PBEsol gives the (11-20) surface of Zr2W2C3 (R-3m) (7.8 Å film) (remark: doubtful: the cells may differ in a second way, such as a distortion that only some of them made, so their differences needn't come from the stated change) an E_vac − EF of 3.50 eV.
PBEsol predicts that a (10-11)-oriented surface of Pt3Zn2 intermetallic (No. 166) (slab thickness = 9.7 Å) has an E_vac − EF of 4.98 eV.
SCAN+rVV10 gives a (010)-oriented surface of palladium tin sulfide (PdSnS) (No. 29) (slab thickness = 6.1 Å) an E_vac − EF of 4.04 eV.
HSE06 predicts that a (100)-oriented surface of lanthanum iridium platinum silicide (LaIrPtSi2) (No. 129) (slab thickness = 4.2 Å) has an E_vac − EF of 3.99 eV.
PBEsol gives As replacing Se (next to 1 Mn and 2 Pt) in a sheet of manganese platinum selenide (MnPt2Se6) (1/18 substitution) an E_vac − EF of 5.20 eV.
PBEsol predicts that a (100)-oriented surface of barium gold germanide (BaAu3Ge) (No. 107) (slab thickness = 4.7 Å) has an E_vac − EF of 3.48 eV.
PBEsol predicts that a (001)-oriented surface of scandium rhodium germanide (Sc6Rh5Ge) (No. 71) (slab thickness = 20.5 Å) has an E_vac − EF of 3.81 eV.
BEEF-vdW gives a (100)-oriented surface of yttrium gallium oxide (Y4Ga2O) (No. 139) (slab thickness = 9.0 Å) (remark: doubtful: the cells may differ in a second way, such as a distortion that only some of them made, so their differences needn't come from the stated change) an E_vac − EF of 2.95 eV.
r2SCAN predicts that the (10-10) surface of Mg3RuPd2Sn3 (P-62m) (6.6 Å film) has an E_vac − EF of 4.28 eV.
PBEsol gives a (110)-oriented surface of YAuAgIn intermetallic (No. 216) (slab thickness = 9.7 Å) an E_vac − EF of 3.94 eV.
mTASK predicts that a (110)-oriented surface of Ti4InGa intermetallic (No. 12) (slab thickness = 11.4 Å) has an E_vac − EF of 2.51 eV.
r2SCAN gives a (100)-oriented surface of yttrium iridium phosphide (YIr2P2) (No. 129) (slab thickness = 8.2 Å) an E_vac − EF of 4.23 eV.
SOGGA gives the (110) surface of Ta5W4Cu (P4/mmm) (9.1 Å film) an E_vac − EF of 4.80 eV.
r2SCAN+D3(BJ) predicts that a (100)-oriented surface of ScZrIn intermetallic (No. 107) (slab thickness = 8.2 Å) has an E_vac − EF of 3.03 eV.
HSE06 gives a (100)-oriented Ge1 La3 N1 surface (No. 127) (slab thickness = 3.5 Å) an E_vac − EF of 2.50 eV.
optB86b-vdW gives the (11-20) surface of Ag3Te (P63/mmc) (9.2 Å film) an E_vac − EF of 4.84 eV.
r2SCAN gives a (001)-oriented film of silver nickel oxide (approximately 7 Å thick, indexed in the ordered unit cell, with Cu on the outermost Ag sites) an E_vac − EF of 5.30 eV.
LDA gives a (001)-oriented film of IrPt intermetallic (slab thickness of about 8 Å) an E_vac − EF of 5.72 eV.
PBEsol gives a (101)-oriented rutile-type tungsten(IV) oxide surface (slab thickness = 9.4 Å) an E_vac − EF of 3.87 eV. When WO2 (P21/c) is measured, the work function is 4.95 eV.
PBEsol gives a (010)-oriented surface of calcium nickel phosphide (CaNi2P4) (No. 70) (slab thickness = 4.6 Å) an E_vac − EF of 4.14 eV.
r2SCAN predicts that a (110)-oriented surface of MoIr3Al2 intermetallic (No. 123) (slab thickness = 6.1 Å) has an E_vac − EF of 4.88 eV.
PBEsol gives a (100)-oriented surface of MgYAl4 intermetallic (No. 71) (slab thickness = 6.7 Å) an E_vac − EF of 4.12 eV.
SG4 predicts that a (100)-oriented surface of Ba6Mg2In intermetallic (No. 69) (slab thickness = 9.1 Å) has an E_vac − EF of 2.47 eV.
r2SCAN gives a (100)-oriented surface of CaMgIn intermetallic (No. 62) (slab thickness = 7.7 Å) an E_vac − EF of 3.02 eV.
r2SCAN-L predicts that a (010) film of MgSc3Zn (about 10 Å thick ({001} on the underlying tetragonal axes), with Lu for the outermost Sc) has an E_vac − EF of 3.34 eV.
PBEsol predicts that a (001)-oriented surface of calcium nickel germanide (CaNi4Ge6) (No. 121) (slab thickness = 4.4 Å) has an E_vac − EF of 4.47 eV.
MGGAC predicts that a (10-11)-oriented surface of Mg2Hf2Pt3 intermetallic (No. 166) (slab thickness = 11.7 Å) has an E_vac − EF of 3.31 eV.
PBEsol predicts that the (100) surface of Sc4FeRh3 (I4/mmm) (6.7 Å film) has an E_vac − EF of 4.15 eV.
HISS predicts that the (100) surface of TiCoNi2Si2 (P21/m) (11.4 Å film) has an E_vac − EF of 4.75 eV.
r2SCAN predicts that a (110)-oriented surface of ZnSnBi2 intermetallic (No. 122) (slab thickness = 6.9 Å) has an E_vac − EF of 4.43 eV.
r2SCAN predicts that a (10-10)-oriented surface of Ca2HfIr3 intermetallic (No. 194) (slab thickness = 9.8 Å) has an E_vac − EF of 3.17 eV.
r2SCAN gives a (010)-oriented surface of niobium tungsten titanium oxide (Nb2WTiO8) (No. 65) (slab thickness = 10.3 Å) an E_vac − EF of 4.05 eV.